Simulation summary

hexagonal MnAs(10-10) deposited on cubic Ag2O(110)
functional: r²SCAN+rVV10
minimum distance across the interface d_min: 1.81 Å
interface dipole barrier: 0.305 eV

fluorite-type PtIn2(111) deposited on trigonal SnSe2(0001)
functional: r²SCAN+rVV10
minimum distance across the interface d_min: 2.58 Å
interface dipole barrier: -1.12 eV

Fm-3m Au(111) on R-3 CaPtF6(01-12)
functional: r²SCAN+rVV10
minimum distance across the interface d_min: 2.58 Å
interface dipole barrier: -0.290 eV

fcc Au(111) deposited on trigonal Tm2O2S(0001)
functional: r²SCAN+rVV10
minimum distance across the interface d_min: 2.58 Å
interface dipole barrier: 0.819 eV

hexagonal Pd2Si(10-10) deposited on tetragonal BaAu2O4(100)
functional: r²SCAN+rVV10
minimum distance across the interface d_min: 1.63 Å
interface dipole barrier: -0.153 eV

P6/mmm NdGa2(10-12) on F-43m CdSe(100)
functional: r²SCAN+rVV10
minimum distance across the interface d_min: 2.67 Å
interface dipole barrier: -1.75 eV

tetragonal ZrH2(101) deposited on monoclinic As2Se3(010), fit 2
functional: r²SCAN+rVV10
minimum distance across the interface d_min: 2.45 Å
interface dipole barrier: -0.658 eV

CrB-type NiB(010) deposited on hexagonal K3Sb(10-11)
functional: r²SCAN+rVV10
minimum distance across the interface d_min: 2.43 Å
interface dipole barrier: 3.53 eV